Calculated properties

Crystal	Case	Functional	Remark	Core-level B 1s binding energy (from the vacuum level of the adsorbate-free surface, calibrated to one measured line) [eV]
Si0.5Ge0.5(100), with OH on each dimer's Si and H on its Ge, on alternate sides of the row	B atom (bonded to 3 F, and to O of the surface) of intact adsorbed BF3, coverage 0.82 per nm²	PBEsol ΔSCF on r2SCAN+rVV10 geometries	its lab check passed, but had no case like this; one random arrangement of the alloy	198.96